First-principles data

Within r²SCAN+rVV10, FrAgPaS3 [No. 63] is found to have a number of electrons in occupied 4d states per Ag atom of 9.7, a band center ε_4d − E_VBM of occupied Ag states of -5.05 eV, a number of electrons in occupied 6d states per Pa atom of 2.4, a number of electrons in occupied 5f states per Pa atom of 1.9, a band center ε_5f − E_VBM of occupied Pa states of -1.18 eV and a number of electrons in occupied 3p states per S atom of 4.7. ZrCuGe [No. 62] was studied in DFT (r2SCAN), where its number of electrons in occupied 4p states per Ge atom equals 3.3 and its occupied Ge 4p band centre relative to EF equals -3.47 eV.